SiO2 (C2/m), Br substituting for O (site 4 of 8), 1 in 24; vdW-DF2; theoretical width of the largest electronic gap close to EF: 2.130 eV; theoretical E_gap (HOMO-LUMO): 0.913 eV [expt.: undoped SiO2 (phase not stated): band gap 9.0 eV (300 K)]
monoclinic ordered GeS0.375Se0.125Te0.5 (Cm); DFT-LDA; theoretical width of the largest electronic gap close to EF: 0.359 eV; theoretical E_gap (HOMO-LUMO): 0.359 eV